Compound	Space group	System	Method	Remark	Result	experiment
fragmentation of a C6 chain adsorbed on Mo(110) into 2 surface-bound CCC species	-	chain-C6: a chain of bare carbon atoms	harmonic transition-state theory on r²SCAN+rVV10//rev-vdW-DF2	the same calculation in rev-vdW-DF2 missed its lab check on barriers	log10 kf(200 °C) in s⁻¹ -1.4; log10 kf(300 °C) in s⁻¹ 1.2; log10 kf(400 °C) in s⁻¹ 3.1; 300 °C reverse rate constant per site at unit coverages, log10(k/s⁻¹) -0.4	-
Lu3Ni2Ge3	Cmcm, No. 63	r2SCAN structure, axes a < b < c	r²SCAN + Boltzmann transport with a constant relaxation time	this method missed its lab check on Hall coefficients for a constant mean free path; so anisotropic that a polycrystal's value can lie far from the mean	ordinary RH (B ∥ a, B → 0, 295 K) -5.79 ×10⁻¹⁰ m³/C; low-field ordinary Hall constant at 295 K for a field applied along the b direction (positive if hole-like) 5.60 ×10⁻¹⁰ m³/C; low-field ordinary Hall coeff. (295 K, B ∥ c, n-type negative) 11.9 ×10⁻¹⁰ m³/C; orientation-averaged normal Hall coefficient at 295 K (low field, negative for n-type conduction) 3.91 ×10⁻¹⁰ m³/C	-
zincblende InP	-	O interstitial (O_{i}), in its lowest form at each charge	HSE06	-	relaxation volume of the defect with charge 0 14.3 Å3; minimum dE_f/dε over defect orientations for biaxial tensile strain in the (001) plane, charge state 0 -72 meV/%; max. slope of formation energy vs. (001) biaxial tensile strain across orientational variants of the defect, charge 0 -50 meV/%; strain derivative of the defect formation energy for uniaxial stress along [110] (tensile strain positive), charge state 0, minimum over defect orientations -72 meV/%; strain derivative of the defect formation energy for uniaxial stress along [110] (tensile strain positive), charge state 0, maximum over defect orientations 3 meV/%	-
Bi_5 cluster on 1L-MoS2	-	lowest form found, unreacted with the surface	rev-vdW-DF2	the same calculation in r2SCAN+rVV10 missed its lab check	Eb = [n E_adatom/slab − E_cluster/slab − (n − 1) E_slab]/n 1.88 eV; ΔE for detaching one adatom to infinite separation on the surface 1.37 eV; average binding energy per atom of the supported cluster, free-atom reference (positive = bound) 2.30 eV; ΔE of fission into supported clusters of size 3 and 2 2.05 eV	-
the reaction Mo(HF)NF3* → MoNF3* + HF* on Mo/N-terminated β-Mo2N(001)	-	-	harmonic transition-state theory on optB88-vdW//rev-vdW-DF2	the same calculation in rev-vdW-DF2 missed its lab check on barriers; a lower minimum than the products' lies just after the saddle	300 °C reverse rate constant per site at unit coverages, log10(k/s⁻¹) 9.9	-
the gas-phase dissociative electron attachment e⁻ + C2F3 → CF2⁻ + CF	-	parent molecule: trifluorovinyl radical	B2GP-PLYP-D3(BJ)//ωB97X-D3(BJ)	not checked against measurements	thermodynamic threshold (T = 0 K) 2.56 eV	-
the gas-phase dissociative electron attachment e⁻ + SnS → Sn⁻ + S	-	-	ωB97M-V//ωB97X-D3(BJ)	not checked against measurements	thermodynamic threshold (T = 0 K) 3.67 eV	-
HfO2	Pca21, No. 29	Mg-on-Hf substitution (Mg_{Hf}), in its lowest form at each charge	r2SCAN	not checked against measurements	lowest principal value of the force dipole tensor at defect charge q = -2, Fermi level at the top of the valence band (positive when it dilates the crystal) -0.5 eV; intermediate principal value of the force dipole tensor (elastic dipole, positive for dilation of the crystal) in the -2 charge state, EF at the valence band top 4.7 eV; maximum eigenvalue of the elastic dipole tensor Pij for q = -2 and EF = E_VBM (positive = expansive) 6.4 eV	-
Si0.5Ge0.5(100)-2×1 with one H per dimer atom, post-replacement of 3.3 H/nm² with F	-	1.23 nm² cell	r²SCAN+rVV10	one random arrangement of the alloy; this method missed its lab check on level shifts	valence band maximum of the slab's upper half relative to vacuum -5.71 eV; CBM of the slab's upper half vs. vacuum -4.38 eV	-
gaseous Zn(OSiMe3)⁻	-	singlet, anion of: (trimethylsiloxo)zinc	ωB97X-D3(BJ)	-	zero-point energy 3.100 eV	-
amorphous mixed oxide of indium, gallium and zinc in the atomic proportions 3:1:2	-	In atom (neighbours O at 2.05, 2.08, 2.08, 2.25 and 2.41 Å; nearest metal Zn at 2.85 Å; 5.02 Å from the defect) at an O vacancy holding one H (charge 0; as H on metal; the missing O was bonded to 2 In, 1 Ga and 1 Zn; nearest metals Zn at 1.9 Å, Ga at 2.0 Å, In at 2.1 Å, In at 2.2 Å and Ga at 3.7 Å)	r2SCAN	a learned potential made the glass; it may ionize in a larger cell; this form is never the stable one in HSE06	s-channel spin population in the atom's projector augmented-wave sphere 0.004 electrons; l = 1 projected spin population in the atom's PAW augmentation sphere 0.000 electrons; atomic d spin population ρd within the PAW radius 0.000 electrons	-
amorphous mixed oxide of indium, gallium and zinc in the atomic proportions 5:1:6	-	Zn atom (bonded to 5 O at 1.95 to 2.30 Å), defect-free, quenched sample 2	r²SCAN with semicore states	such values missed their lab check; a learned potential made the glass	⁶⁷Zn quadrupolar coupling constant C_Q -15.3 MHz	-
amorphous In-Zn mixed oxide with a molar In-to-Zn ratio of 1:1	-	O atom (bonded to 4 In; 3.19 Å from the defect) at interstitial H (charge -1; as a hydroxyl; nearest metals In at 2.6 Å, Zn at 2.6 Å, In at 2.6 Å, Zn at 2.7 Å and In at 2.9 Å)	r2SCAN	not checked against measurements; a learned potential made the glass; it may ionize in a larger cell; metals trap two of the electrons, and in HSE06 such forms are almost never as stable as charge +1; without the cell's charged background, about 0.2 eV higher per unit of positive charge; with the core hole its sign may differ	ΔEB(O 1s, initial state) with respect to the pristine-film O average 0.13 eV; O 1s BE shift (initial state only, same atom, defective minus pristine) 0.03 eV	-
h-BN-like GaN constrained to flat layers with 50% cation-site Sc forming continuous columns along [0001]	-	stress-free, Ga24Sc24N48 cell	r²SCAN+rVV10	-	average Bader charge of Ga 1.65 e; average Bader charge of Sc 1.90 e; average Bader charge of N -1.78 e	-
GaAl7N8	Cm, No. 8	La-on-Ga substitution (La_{Ga}), an ordered alloy	DD-RSH-CAM	-	nearest-neighbour La–N distance, charge state +2 2.21 Å; distance of the La atom from the lattice site, charge +2 0.12 Å; nearest-neighbour La–N distance, charge state +1 2.23 Å; distance of the La atom from the lattice site, charge +1 0.15 Å; nearest-neighbour La–N distance, charge state 0 2.25 Å; distance of the La atom from the lattice site, charge 0 0.01 Å	-
near-interfacial V_O in an amorphous HfO2/Al2O3 bilayer, both layers amorphous	-	4.2 Å into the amorphous Al2O3 from interface 2, at a site bonded to 3 Al	HSE06	one site in one model; this method missed its lab check	isotropic 27Al hyperfine parameter at the most spin-polarized atom in charge state +1 338.6 MHz	-
amorphous Ga-Zn mixed oxide with a molar Ga-to-Zn ratio of 1:2	-	O atom (bonded to 2 Ga and 2 Zn; 3.71 Å from the defect) at an O vacancy (charge +2; the missing O was bonded to 1 Ga and 2 Zn; nearest metals Zn at 2.5 Å, Zn at 2.5 Å, Ga at 2.9 Å, Ga at 3.1 Å and Ga at 3.4 Å)	r2SCAN	not checked against measurements; a learned potential made the glass; includes a lasting rearrangement of the glass; without the cell's charged background, about 0.2 eV higher per unit of positive charge; with the core hole its sign may differ	ΔEB(O 1s, initial state) with respect to the pristine-film O average 1.01 eV; O 1s BE shift (initial state only, same atom, defective minus pristine) 0.14 eV	-
aqueous conversion of [In(H2P2O7)(H2O)5]⁺ (octahedral, singlet, ligand bound by 1 phosphoryl O, protonated at phosphoryl O ×2) to [In(H2P2O7)(H2O)4]⁺ (octahedral, singlet, ligand bound by 2 phosphoryl O, protonated at phosphoryl O ×2)	-	balanced by liquid water; ligand, in any protonation state: pyrophosphate	ωB97M-V/SMD//B3LYP-D4 with no outer waters	not checked against measurements	standard Gibbs free energy change at 25 °C -10.9 kJ mol⁻¹	-
the gas-phase oxidative addition Ni(CO)3 + Si2H6 → Ni(SiH3)2(CO)3	-	-	transition-state theory with Eckart tunneling on ωB97M-V//ωB97X-D3(BJ)	this method missed its lab check on rates; may be far slower at low pressure	high-pressure-limit log₁₀(reaction efficiency per collision) at 100 °C -6.6; high-pressure-limit log₁₀(reaction efficiency per collision) at 200 °C -6.2; high-pressure-limit log₁₀(reaction efficiency per collision) at 300 °C -5.9; high-pressure-limit log₁₀(reaction efficiency per collision) at 400 °C -5.6	-
clean W(110)	-	reaction SiMe2(NMe2)2 → C6H17N2Si* + H* (by C-H scission; SiMe2(NMe2)2 = bis(dimethylamino)dimethylsilane), 1.13 nm² cell	r²SCAN+rVV10	not checked against measurements	reaction energy from the separated reactants to the adsorbed products -2.44 eV	-
Hf0.5Zr0.5O2 with the monoclinic P21/c structure and dual cation substitution by Al (3.12%) and Ta (3.12%)	-	stress-free, one quasi-random Hf15Zr15AlTaO64 cell	r²SCAN+rVV10	-	average clamped static dielectric constant 18.8; lowest principal low-frequency permittivity at constant strain, electronic plus ionic 15.4; intermediate principal value of the clamped static dielectric tensor 19.7; largest principal low-frequency dielectric constant, clamped (fixed strain) 21.3	-
metathesis reaction Nb(CH3)3Cl2 + Si2H6 → NbH(CH3)2Cl2 + CH3SiH2SiH3 in the gas phase	-	-	ωB97X-D3(BJ)	-	distance between the Nb and C atoms of the reacting bond in the first reactant 2.13 Å; Mayer bond order (MBO) of the reactive Nb–C bond in the first reactant 1.13; Hirshfeld partial charge on the Nb atom of the first reactant 0.79 e; d(Si–H) of the reacting bond in the second reactant 1.49 Å; Mayer bond order of the reacting Si-H bond in the second reactant 0.95; Hirshfeld charge of the reacting Si atom in the second reactant 0.2 e	-
Si4O5N2 glass	-	reaction Si-O + HF → Si-F + H-O of one molecule with one Si-O bond, at one 1.61 Å bond picked as typical, with the attacked Si bonded to 2 O and 2 N, and the leaving O to 2 Si at an angle of 167° to the bond	PBE0-D3(BJ) on r²SCAN+rVV10 geometries	not checked against measurements; a learned potential made the glass	energy of the pre-reaction complex relative to the gas-phase molecule and the bare glass -0.30 eV	-
wurtzite ZnO	-	C-on-O substitution (C_{O}), neutral, 2 unpaired electrons, averaged over directions	r²SCAN + T-matrix and Boltzmann transport	this method missed its lab check; leaves out scattering by the defect's spin or reorientation; the change in the bonds probably reaches beyond the atoms calculated	phononic thermal conductivity at 300 K with 1 × 10¹⁷ defects per cubic centimeter 48.1 W/m-K; κph (T = 300 K, n_def = 1 × 10¹⁸ cm⁻³) 47.9 W/m-K; phonon contribution to the thermal conductivity at 300 K with 1 × 10¹⁹ defects per cm³ 46.2 W/m-K; lattice thermal conductivity κL (300 K, 1e20 defects/cm³) 36.0 W/m-K; lattice thermal conductivity κL (300 K, 1e21 defects/cm³) 15.7 W/m-K	-
F-loss channel forming SiFI2⁻ in DEA to gaseous SiF2I2	-	-	B2GP-PLYP-D3(BJ)//ωB97X-D3(BJ)	not checked against measurements	thermodynamic threshold (T = 0 K) 3.34 eV	-
the aqueous conversion of [Y(H2O)8]³⁺ (square antiprismatic, singlet) to [Y(H2O)9]³⁺ (tricapped trigonal prismatic, singlet)	-	balanced by liquid water	r²SCAN-D4/SMD//B3LYP-D4 with no outer waters	not checked against measurements	standard Gibbs free energy change at 25 °C 11.7 kJ mol⁻¹	-
NiSi2	Fm-3m, No. 225	(310) surface plane	r²SCAN+rVV10//rev-vdW-DF2	not checked against measurements	E_vac − EF 4.87 eV	NiSi2 (Fm-3m): work function 5.03 eV
AlMe2(OiPr) adsorbed on Ru(0001), with a full layer of H in fcc hollows	-	coverage 0.99 per nm², reacted: split into AlC4H10O (on Ru) and CH4 (with H from the surface, unbound), 1 Al-C bond opened	vdW-DF2	not checked against measurements; counts from the monomer, though the vapour can be largely dimers; other products may be lower	E_ads for reactive adsorption from the gas phase (negative if exothermic) -1.50 eV	-
monoclinic HfO2, space group P21/c, doped with strontium (3.12% of cation sites) and containing 1.56% compensating oxygen vacancies	-	clamped to the polar phase's (001) plane at +1% biaxial strain, in its own lowest orientation, one quasi-random Hf31SrO63 cell	r²SCAN+rVV10	-	Born effective charge Z* of Sr (average) 2.67 e; Born effective charge Z* of Hf (average) 5.10 e; Born effective charge Z* of O (average) -2.55 e	-
reactant complex of the gas-phase reaction HfCl4 + cyclo[NHSiH2NHSiH2] → Hf(cyclo[NSiH2NHSiH2])Cl3 + HCl	-	singlet; second reactant: a molecular model of a silazane ring of two Si; surface modeled: silicon nitride	ωB97X-D3(BJ)	a structure keeps a stray imaginary mode	ΔS(298 K, 1 bar) relative to separated reactants -164.9 J/(mol K)	-
low-cristobalite SiO2(101) with 4.9 single silanol groups per square nanometre	-	reaction O-H* + TaCl5 → O-TaCl4* + HCl (first ligand exchange), 1.63 nm² cell	HSE06-D3(BJ)//r²SCAN+rVV10	not checked against measurements	binding energy before reaction (negative if bound) -1.22 eV; reaction energy from separated reactants to separated products -0.73 eV; ΔE_rxn from the separated reactants to the separated products, at the most favourable site found -0.71 eV; reaction energy to the adsorbed product state, referenced to the separated reactants, before desorption -1.14 eV; energy cost of desorbing the gaseous product from the surface 0.41 eV	-
the aqueous cleavage of the Si-Cl bond of SiH(SiH3)2-Cl (a cluster model of silicon after a halogen's etch) by HF2⁻	-	3 further explicit waters, etchant at 1 mol/L, associative path	LC-ωPBE-D3(BJ)/SMD//B3LYP-D4	this method missed its lab check; the change with temperature is unreliable; rough, as its top isn't a saddle	lg(k/s⁻¹) per bond from Eyring theory at 80 °C and c(etchant) = 1 mol/L 5.6	-